DFT results

Zn3Te2Se in Cc, No. 9 by r²SCAN+rVV10 and r²SCAN → stiffness coefficient c11 98.9 GPa, stiffness coefficient c12 39.3 GPa, stiffness coefficient c13 32.4 GPa, stiffness coefficient c22 98.6 GPa, stiffness coefficient c23 32.7 GPa, stiffness coefficient c33 105 GPa
Ba4SbPO in I4mm, No. 107 by r²SCAN+rVV10 and r²SCAN → stiffness coefficient c11 66.9 GPa, stiffness coefficient c12 30.3 GPa, stiffness coefficient c13 24.3 GPa, stiffness coefficient c33 68.6 GPa, stiffness coefficient c44 17.3 GPa, stiffness coefficient c66 24.3 GPa
CrW2Se2S4 in R3m, No. 160 by PBEsol+U → stiffness coefficient c44 7.0 GPa, stiffness coefficient c55 6.9 GPa, stiffness coefficient c66 57.7 GPa, stiffness coefficient c15 -0.6 GPa, stiffness coefficient c25 0.6 GPa, stiffness coefficient c35 0.0 GPa
TlCd(NO2)3 in R3, No. 146 by DFT-r2SCAN → stiffness coefficient c15 0.2 GPa
TlP5 in Pmc21 by DFT-r2SCAN → stiffness coefficient c11 137 GPa, stiffness coefficient c12 5.8 GPa, stiffness coefficient c13 4.9 GPa, stiffness coefficient c22 25.6 GPa, stiffness coefficient c23 9.6 GPa, stiffness coefficient c33 48.2 GPa
MgP2 in Pna21 by DFT-r2SCAN → stiffness coefficient c44 37.2 GPa, stiffness coefficient c55 25.9 GPa, stiffness coefficient c66 23.2 GPa
BeZnSi2As4 in I-4, No. 82 by DFT-r2SCAN → stiffness coefficient c11 133 GPa, stiffness coefficient c12 52.1 GPa, stiffness coefficient c13 54.7 GPa, stiffness coefficient c33 134 GPa, stiffness coefficient c44 70.0 GPa, stiffness coefficient c66 68.2 GPa
MgZn7O8 in Cm by DFT-r2SCAN → stiffness coefficient c46 -0.2 GPa
RbVO2(SO4)·3H2O in P2_1, No. 4 by DFT-r2SCAN → stiffness coefficient c11 142 GPa, stiffness coefficient c12 14.7 GPa, stiffness coefficient c13 25.1 GPa, stiffness coefficient c22 44.5 GPa, stiffness coefficient c23 17.9 GPa, stiffness coefficient c33 49.3 GPa
gamma-eucryptite (LiAlSiO4) by DFT-r2SCAN → stiffness coefficient c46 -10.7 GPa
Ba2BiAlSe5 in Cmc21 by r²SCAN+rVV10 and r²SCAN → stiffness coefficient c11 84.5 GPa, stiffness coefficient c12 26.2 GPa, stiffness coefficient c13 33.0 GPa, stiffness coefficient c22 57.1 GPa, stiffness coefficient c23 31.6 GPa, stiffness coefficient c33 53.7 GPa
lanthanum yttrium oxide in C2, No. 5 by DFT-r2SCAN → stiffness coefficient c44 57.6 GPa, stiffness coefficient c55 43.0 GPa, stiffness coefficient c66 57.1 GPa, stiffness coefficient c15 1.1 GPa, stiffness coefficient c25 0.6 GPa, stiffness coefficient c35 1.1 GPa